Computed values

Sc2GeO5 in C2/c, (100) surface, ending in O over ScO, GeO, ScO, O, O, ScO, GeO, ScO, O, O and ScO
functional: r2SCAN
shift of the outer O atoms toward the vacuum, relative to the slab midplane: 0.10 Å

TiNbIr2 in P4/mmm, (102) surface, ending in Ir over TiNb
functional: r2SCAN
shift of the outer Ir atoms toward the vacuum, relative to the slab midplane: -0.38 Å

RhPdP in Pnma, (001) surface, ending in Pd over P
functional: r2SCAN
shift of the outer Pd atoms toward the vacuum, relative to the slab midplane: -0.13 Å

B2 SrS, (111) slab, a half layer of S termination above Sr
functional: r2SCAN
shift of the outer S atoms toward the vacuum, relative to the slab midplane: -0.06 Å

LaNbO4 in I4_1/a, tetragonal, (112) slab, O termination above 2 O
functional: r2SCAN
shift of the outer O atoms toward the vacuum, relative to the slab midplane: -0.16 Å

Na4Ge2Se5 in P-1, triclinic, (001) slab, a half layer of Na termination above Se
functional: r²SCAN+rVV10
shift of the outer Na atoms toward the vacuum, relative to the slab midplane: -0.23 Å

NiAs-type AlAs in P63/mmc, (10-10) surface, ending in half a plane of Al over As
functional: r2SCAN
shift of the outer Al atoms toward the vacuum, relative to the slab midplane: -0.92 Å

ZrS3 in P2_1/m, monoclinic, (101) slab, S termination above ZrS, S and S
functional: r²SCAN+rVV10
shift of the outer S atoms toward the vacuum, relative to the slab midplane: -0.08 Å